Simulation summary

Calculations on a neutral Ni-on-Cu antisite (next to 11 Cu and 1 Ni) in CoNi2Cu5 [Pm] (32-atom cell) with HSE06 yield a DOS within ~0.4 eV of EF of 0.252 states/eV per atom, a spin polarization ratio near the Fermi energy of -15.41 %, a M_tot per cell of 15.46 μB and a maximum site-projected spin moment of 2.210 μB. Calculations on a neutral Mg vacancy (4-fold site) in Mg₃Si₂ [P4/mbm, tetragonal] (supercell size: 40 atoms) with r2SCAN+SOC yield a DOS within ~0.4 eV of EF of 0.251 states/eV per atom. Calculations on an Ag dopant on an In site (site 2 of 3) in In₂Pt₃ [P6₃/mmc, hexagonal] (on 1 of 16 sublattice sites) with r2SCAN yield a DOS within ~0.4 eV of EF of 0.333 states/eV per atom. Calculations on an I dopant on a S site (4-fold site) in V₃S₄ [P6₃/m, hexagonal] (on 1 of 16 sublattice sites) with LDA yield a DOS within ~0.4 eV of EF of 0.572 states/eV per atom. Calculations on an Ir dopant on a Si site in eta-Fe₅Si₃ (on 1 of 12 sublattice sites) with MVS (remark: doubtful: the cells may differ in a second way, such as a distortion that only some of them made, so their differences needn't come from the stated change) yield a DOS within ~0.4 eV of EF of 0.663 states/eV per atom, a spin polarization ratio near the Fermi energy of -58.38 %, a M_tot per cell of 47.11 μB and a maximum site-projected spin moment of 2.982 μB. With LDA, we obtain for MnB₂ [P6/mmm, hexagonal] a DOS within ~0.4 eV of EF of 0.304 states/eV per atom and a maximum site-projected spin moment of 1.965 μB. Measurements on it find an ordered moment of 2.6 μB (for Mn, 77 K). With LDA, we obtain for an O dopant on a S site in rock-salt ScS [Fm3̄m, cubic] (on 1 of 16 sublattice sites) a DOS within ~0.4 eV of EF of 0.559 states/eV per atom. With r2SCAN, we obtain for a Sc dopant on a Nb site in rock-salt NbC (on 1 of 16 sublattice sites) a DOS within ~0.4 eV of EF of 0.350 states/eV per atom. Calculations on a neutral Ru vacancy (next to 9 Al, 1 Ni and 4 Ru) in Ru3NiAl6 [Amm2] (30-atom cell) with HSE06 yield a DOS within ~0.4 eV of EF of 0.270 states/eV per atom. With optB88-vdW, we obtain for FeMg₆O₈ [Fm3̄m, cubic] a DOS within ~0.4 eV of EF of 0.268 states/eV per atom, a spin polarization ratio near the Fermi energy of -99.94 % and a maximum site-projected spin moment of 1.724 μB. Calculations on Al₁₂W₂NbTi [Pmmm, orthorhombic] with r2SCAN+SOC yield a DOS within ~0.4 eV of EF of 0.328 states/eV per atom. Calculations on the neutral Co self-interstitial in Co₂Ti₅ [C2/c, monoclinic] (supercell size: 28 atoms) with HSE06 (remark: doubtful: the average over energy may be far from the value at the Fermi level itself, and can even change the other way) yield a DOS within ~0.4 eV of EF of 0.484 states/eV per atom. With HSE06, we obtain for an In dopant on a Pd site (site 2 of 2) in Pd₃PtTe₈ [P3̄m1, trigonal] (on 1 of 9 sublattice sites) a DOS within ~0.4 eV of EF of 0.332 states/eV per atom. With PBEsol, we obtain for a Nb dopant on an Al site in L21 AlCo₂Ti (25% Nb doping) a DOS within ~0.4 eV of EF of 0.849 states/eV per atom, a spin polarization ratio near the Fermi energy of 22.07 %, a M_tot per cell of 5.17 μB and a maximum site-projected spin moment of 0.701 μB. With HSE06, we obtain for InY₃Mg₂ [P3̄m1, trigonal] a DOS within ~0.4 eV of EF of 0.622 states/eV per atom. Calculations on a neutral W vacancy in AgPt₆W [P4/mmm, tetragonal] (supercell size: 32 atoms) with WC yield a DOS within ~0.4 eV of EF of 0.828 states/eV per atom.